DFT results

According to rev-vdW-DF2, 1T-tantalum(IV) selenide (space group No. 164) (under biaxial strain of +2% in the (0001) plane) has a minimum optical phonon frequency ω_min at the Γ point (imaginary modes negative) of 142.7 1/cm.
At the optB88-vdW level, LiAgCl₂ (space group No. 166) (uniaxial strain ∥ [11̄00]: +1.6%) shows a minimum optical phonon frequency ω_min at the Γ point (imaginary modes negative) of 78.26 1/cm.
At the PW91 level, a two-dimensional (2D) nanosheet of tungsten(IV) sulfide (WS₂) (+2% in-plane uniaxial strain perpendicular to the shortest lattice vector) shows a minimum optical phonon frequency ω_min at the Γ point (imaginary modes negative) of 280.8 1/cm.
At the SevenNet-0+D3(BJ) (machine-learned potential) level, Sc₃AlN₄ (space group No. 215) (uniaxial [110] strain of +1.5%, laterally clamped) shows a minimum optical phonon frequency ω_min at the Γ point (imaginary modes negative) of 212.5 1/cm.
At the Stillinger-Weber (force field) level, Cd2Hg2STe3 (space group Pm) shows a minimum optical phonon frequency ω_min at the Γ point (imaginary modes negative) of 47.00 1/cm.
According to DFT-PBE, YGaN2 (space group P3m1) has a minimum optical phonon frequency ω_min at the Γ point (imaginary modes negative) of 138.6 1/cm.
At the DFT-PBE level, Mg₂CdZnO₄ (space group No. 123) (under biaxial strain of -1.5% in the (100) plane) shows a minimum optical phonon frequency ω_min at the Γ point (imaginary modes negative) of 60.74 1/cm.
According to DFT-PBEsol, strontium hydride fluoride (SrHF) (space group No. 216) (under biaxial strain of +1.5% in the (001) plane) has a minimum optical phonon frequency ω_min at the Γ point (imaginary modes negative) of 211.2 1/cm and an average high-frequency dielectric constant of 2.814.
At the DFT-PBEsol level, CsAu₃O₂ (space group No. 164) shows a minimum optical phonon frequency ω_min at the Γ point (imaginary modes negative) of 29.49 1/cm, an average high-frequency dielectric constant of 5.119 and an isotropically averaged refractive index n(λ → ∞) of 2.263.
At the DFT-PBE level, Tl₂LiBiCl₆ (space group No. 123) (using the Cs₂LiBiCl₆ cell parameters) shows a minimum optical phonon frequency ω_min at the Γ point (imaginary modes negative) of -70.49 1/cm.
According to DFT (LDA), SiSn (space group No. 51) (under biaxial strain of -0.8% in the (001) plane) (remark: doubtful) has a minimum optical phonon frequency ω_min at the Γ point (imaginary modes negative) of 53.59 1/cm.
According to r2SCAN+rVV10, BAs (space group P3m1) has a minimum optical phonon frequency ω_min at the Γ point (imaginary modes negative) of 28.76 1/cm.
At the DFT-PBEsol level, cubic double perovskite barium yttrium niobate (under biaxial strain of -2% in the (111) plane) shows a minimum optical phonon frequency ω_min at the Γ point (imaginary modes negative) of -112.7 1/cm, an average high-frequency dielectric constant of 4.891, an isotropically averaged refractive index n(λ → ∞) of 2.212 and a ne − no of 0.007.
According to vdW-DF-cx, NbMo₂ (space group No. 69) has a minimum optical phonon frequency ω_min at the Γ point (imaginary modes negative) of 149.2 1/cm.
According to DFT-PBE, a two-dimensional (2D) nanosheet of Sn₂PtS₄Se₂ has a minimum optical phonon frequency ω_min at the Γ point (imaginary modes negative) of 53.91 1/cm.
At the MACE-MPA-0 (machine-learned potential) level, LuNi₂B₂Ge (space group No. 139) (remark: doubtful: it relaxed to a cell whose proportions differ from the given one's by over 8%) shows a minimum optical phonon frequency ω_min at the Γ point (imaginary modes negative) of -86.79 1/cm.
At the PET-MAD-S 1.6 (machine-learned potential) level, NaLi₂F₃ (space group No. 10) shows a minimum optical phonon frequency ω_min at the Γ point (imaginary modes negative) of -49.28 1/cm.
According to DFT-PBEsol, ThSbSe (space group P4/nmm) has a minimum optical phonon frequency ω_min at the Γ point (imaginary modes negative) of 56.08 1/cm.
At the PBE+D3(BJ) level, lithium hydride (LiH) (space group No. 225) (uniaxial [110] strain of +3%, laterally clamped) shows a minimum optical phonon frequency ω_min at the Γ point (imaginary modes negative) of 621.7 1/cm.
At the SevenNet-l3i5 (machine-learned potential) level, Ga₄P₃As (space group No. 115) (under biaxial strain of -2.4% in the (001) plane) shows a minimum optical phonon frequency ω_min at the Γ point (imaginary modes negative) of 73.74 1/cm.
According to MACE-MPA-0 (machine-learned potential), LuCo₄Ni (space group No. 187) has a minimum optical phonon frequency ω_min at the Γ point (imaginary modes negative) of 73.16 1/cm.
At the MACE-MPA-0 (machine-learned potential) level, MoSiC₂ (space group No. 186) (under biaxial strain of -2% in the (0001) plane) shows a minimum optical phonon frequency ω_min at the Γ point (imaginary modes negative) of 81.16 1/cm.
At the GFN1-xTB (tight binding) level, In₆P₅As (space group No. 21) shows a minimum optical phonon frequency ω_min at the Γ point (imaginary modes negative) of 44.46 1/cm.
At the DFT-PBEsol level, indium mononitride (InN) (under biaxial strain of -1.5% in the (0001) plane) shows a minimum optical phonon frequency ω_min at the Γ point (imaginary modes negative) of 80.50 1/cm.